DFT results

compound, space group, case, theory, result
RbAg2TaS4, "I-42m, tetragonal", -, r2SCAN+rVV10, density 5.08 g/cm^3; energy relative to competing phases 39 meV/atom; E_coh 4.32 eV atom⁻¹
NbP4, "C2/c, monoclinic", -, DFT-r2SCAN, density 4.13 g/cm^3; E_coh 4.42 eV atom⁻¹; total density of states (TDOS) at E_F 0.38 per eV per atom
CuAlSn2P4, "I-4, tetragonal", -, r2SCAN+rVV10, density 4.30 g/cm^3; energy relative to competing phases -1 meV/atom; E_coh 3.90 eV atom⁻¹
Th2PoO6, "Imm2, orthorhombic", -, DFT-PBEsol, density 10.08 g/cm^3
NaMg2Pd2Pt, "P4/mmm, tetragonal", -, DFT-r2SCAN, density 8.05 g/cm^3; energy relative to competing phases 38 meV/atom; E_coh 3.63 eV atom⁻¹; total density of states (TDOS) at E_F 0.22 per eV per atom
hexagonal perovskite Ba5Ta4O15, -, -, DFT-r2SCAN, density 7.94 g/cm^3; energy relative to competing phases -41 meV/atom; E_coh 6.84 eV atom⁻¹
Ca2Pt4Zn3Al3, "P6/mmm, hexagonal", -, r2SCAN+rVV10, density 9.06 g/cm^3; energy relative to competing phases 61 meV/atom; E_coh 4.57 eV atom⁻¹; total density of states (TDOS) at E_F 0.44 per eV per atom
Ca2Cu, Pnma, -, DFT-r2SCAN, density 2.60 g/cm^3; energy relative to competing phases -6 meV/atom; E_coh 2.77 eV atom⁻¹; total density of states (TDOS) at E_F 0.68 per eV per atom
TlLaTeO6, "P312, trigonal", -, DFT-r2SCAN, density 7.02 g/cm^3; energy relative to competing phases 26 meV/atom; E_coh 4.63 eV atom⁻¹
NaNbNF3, "Cmc2_1, orthorhombic", -, r2SCAN+rVV10, density 3.89 g/cm^3; energy relative to competing phases 154 meV/atom; E_coh 5.14 eV atom⁻¹
Ca2SbO3(OH)3, "Cm, monoclinic", -, DFT-r2SCAN, density 3.55 g/cm^3; energy relative to competing phases 44 meV/atom; E_coh 4.57 eV atom⁻¹
Tl2HgI4, "I-4, tetragonal", -, DFT-PBE, density 4.73 g/cm^3; energy relative to competing phases 49 meV/atom; E_coh 1.82 eV atom⁻¹
RbNaPdP2, "Cmcm, orthorhombic", -, DFT-r2SCAN, density 3.84 g/cm^3; energy relative to competing phases -20 meV/atom; E_coh 3.16 eV atom⁻¹
Pd2PtCdPb2, "Cmmm, orthorhombic", no spin, DFT-r2SCAN, density 11.93 g/cm^3; E_coh 3.70 eV atom⁻¹; total density of states (TDOS) at E_F 0.45 per eV per atom
SrCu4Sn2, "I4/mcm, tetragonal", -, DFT-r2SCAN, density 7.43 g/cm^3; energy relative to competing phases 34 meV/atom; E_coh 3.65 eV atom⁻¹; total density of states (TDOS) at E_F 0.29 per eV per atom
V2ReAl2Si4, C222, -, DFT-PBEsol, density 6.39 g/cm^3; total density of states (TDOS) at E_F 0.49 per eV per atom